DFT results

| compound | space group | case | theory | remark | spin density integrated over the atom's Voronoi cell [electrons] |
|---|---|---|---|---|---|
| 4H-SiC | P63mc | S on C's site next to Ti on Si's site, 4H polytype, charge 0, spin 1, on the quasi-cubic site of C and the quasi-cubic site of Si, about C3v symmetry, nucleus: C with 4 Si at 1.87 to 1.89 Å, 4.06 Å from the atom with the most spin, mean of 6 alike | r2SCAN on HSE06 geometries | - | 0.010 |
| Si-I | - | substitutional Cl dopant, charge 0, spin 1/2, about C1 symmetry, nucleus: Si with 4 Si at 2.35 to 2.36 Å, 3.65 Å from the atom with the most spin | r2SCAN on HSE06 geometries | may be spin-contaminated | 0.025 |